Simulation summary

1. MnFeC₂O₆ (R32), m/n superlattice, m = 2, n = 2: DFT (r2SCAN) (remark: not the ground state) largest single-site spin moment (m_max) 4.571 μB